Calculations on In3Au2Cs [R-3m, no. 166] with phonons alone in PBEsol, at 300 K, with spin-orbit coupling yield a phonon-limited electrical resistivity at 300 K including spin-orbit coupling of 28.85 μΩ-cm and an electronic mean free path ℓ at T = 300 K with spin–orbit interaction of 10.1 nm.
Calculations on InLaSb2 [P21/m, no. 11] with phonons alone in PBEsol, at 300 K, with spin-orbit coupling yield a phonon-limited electrical resistivity at 300 K including spin-orbit coupling of 32.40 μΩ-cm and an electronic mean free path ℓ at T = 300 K with spin–orbit interaction of 9.9 nm.
With phonons alone in PBEsol, at 300 K, with spin-orbit coupling, we obtain for AuPd [I41/amd, no. 141] a phonon-limited electrical resistivity at 300 K including spin-orbit coupling of 4.44 μΩ-cm and an electronic mean free path ℓ at T = 300 K with spin–orbit interaction of 30.8 nm.
With phonons alone in PBEsol, at 300 K, with spin-orbit coupling, we obtain for CuLiSb [F-43m, no. 216] a phonon-limited electrical resistivity at 300 K including spin-orbit coupling of 8.41 μΩ-cm and an electronic mean free path ℓ at T = 300 K with spin–orbit interaction of 13.3 nm.
With phonons alone in PBEsol, at 300 K, with spin-orbit coupling, we obtain for Tc4K3O12 [Im-3m, no. 229] a phonon-limited electrical resistivity at 300 K including spin-orbit coupling of 6.10 μΩ-cm and an electronic mean free path ℓ at T = 300 K with spin–orbit interaction of 18.7 nm.
With phonons alone in PBEsol, at 300 K, with spin-orbit coupling, we obtain for PtTe2 [P-3m1, no. 164] a phonon-limited electrical resistivity at 300 K including spin-orbit coupling of 20.89 μΩ-cm and an electronic mean free path ℓ at T = 300 K with spin–orbit interaction of 9.2 nm.
Calculations on MoTaN [P4/nmm, no. 129] with phonons alone in PBEsol, at 300 K, with spin-orbit coupling yield a phonon-limited electrical resistivity at 300 K including spin-orbit coupling of 11.57 μΩ-cm and an electronic mean free path ℓ at T = 300 K with spin–orbit interaction of 16.4 nm.
With phonons alone in PBEsol, at 300 K, with spin-orbit coupling, we obtain for SnZnBaAs [I4/mmm, no. 139] a phonon-limited electrical resistivity at 300 K including spin-orbit coupling of 36.04 μΩ-cm and an electronic mean free path ℓ at T = 300 K with spin–orbit interaction of 6.5 nm.
Calculations on RbZn2Sb2 [I4/mmm] with phonons alone in PBEsol, at 300 K, with spin-orbit coupling yield a phonon-limited electrical resistivity at 300 K including spin-orbit coupling of 36.02 μΩ-cm and an electronic mean free path ℓ at T = 300 K with spin–orbit interaction of 7.7 nm.
With phonons alone in PBEsol, at 300 K, with spin-orbit coupling, we obtain for Ta2NbRe2 [I4/mmm] a phonon-limited electrical resistivity at 300 K including spin-orbit coupling of 5.10 μΩ-cm and an electronic mean free path ℓ at T = 300 K with spin–orbit interaction of 32.2 nm.
With phonons alone in PBEsol, at 300 K, with spin-orbit coupling, we obtain for Ir2Os4Hf3Sc3 [P-3m1, no. 164] a phonon-limited electrical resistivity at 300 K including spin-orbit coupling of 2.86 μΩ-cm and an electronic mean free path ℓ at T = 300 K with spin–orbit interaction of 76.1 nm.
Calculations on PtTe [P63mc, no. 186] with phonons alone in PBEsol, at 300 K, with spin-orbit coupling yield a phonon-limited electrical resistivity at 300 K including spin-orbit coupling of 28.99 μΩ-cm and an electronic mean free path ℓ at T = 300 K with spin–orbit interaction of 5.5 nm.